DFT results

[hybrid DFT (HSE06)] Pt6ZnSb (P4/mmm): density of states within about 0.2 eV of the Fermi energy = 0.351 states/eV per atom
[TM] orthorhombic Pt5Zn3 (Cmmm, No. 65): density of states within about 0.2 eV of the Fermi energy = 0.540 states/eV per atom
[r²SCAN+D3(BJ)] MAX-phase Ti2GaN, uniaxially strained by +0.75% along [0001]: density of states within about 0.2 eV of the Fermi energy = 0.389 states/eV per atom, strain energy = 0.566 meV/atom, applied uniaxial stress (σ > 0 for tension) = 1.937 GPa
[hybrid DFT (HSE06)] monoclinic AuAg (P21/m, No. 11): density of states within about 0.2 eV of the Fermi energy = 0.265 states/eV per atom, average electron speed at the Fermi level = 12.57 10⁵ m/s, polycrystalline shear modulus in the Voigt-Reuss-Hill approximation = 30.19 GPa, VRH-averaged elastic modulus E = 83.19 GPa, Hill-averaged Poisson ratio = 0.378, polycrystalline longitudinal sound velocity = 3.271 km/s
[DFT (r2SCAN)] monoclinic V2OF5 (C2, No. 5), -3.6% (001) biaxial strain (remark: doubtful: the run may have ended in a false, metastable or unconverged electronic or spin state): density of states within about 0.2 eV of the Fermi energy = 0.427 states/eV per atom, strain energy = 5.730 meV/atom
[DFT (r2SCAN)] rhombohedral Pt4GeSe5 (R-3m, No. 166) (remark: doubtful): density of states within about 0.2 eV of the Fermi energy = 0.432 states/eV per atom
[DFT (PBEsol)] tetragonal FePdAl2 (P4/mmm, No. 123), cell parameters taken from FeNiAl2: density of states within about 0.2 eV of the Fermi energy = 0.251 states/eV per atom, average electron speed at the Fermi level = 5.291 10⁵ m/s
[PBEsol+SOC] hexagonal Co5Al (P-62m, No. 189), -2% (0001) biaxial strain: density of states within about 0.2 eV of the Fermi energy = 1.308 states/eV per atom, largest local spin magnetic moment μ_spin = 1.341 μ_B, maximum absolute m_orb over all atomic sites = 0.066 μ_B
[DFT (r2SCAN)] monoclinic TaRh (P21/m, No. 11): density of states within about 0.2 eV of the Fermi energy = 0.619 states/eV per atom, average electron speed at the Fermi level = 4.954 10⁵ m/s, relative total energy (Pmma phase taken as zero) = -5.29 meV/atom
[r²SCAN+rVV10] YNiCu (Pmma), +2% biaxial strain in the (100) plane: density of states within about 0.2 eV of the Fermi energy = 0.595 states/eV per atom, strain energy = 3.736 meV/atom, ⟨σ_∥⟩ (tension positive) = 1.741 GPa
[vdW-DF3-opt2] trigonal TiRe2S4Se2 (P3m1, No. 156), cell parameters taken from NbRe2S4Se2: density of states within about 0.2 eV of the Fermi energy = 0.587 states/eV per atom
[DFT (PBEsol)] trigonal Pd2AuCuSn4 (P-3m1, No. 164) (remark: doubtful): density of states within about 0.2 eV of the Fermi energy = 0.377 states/eV per atom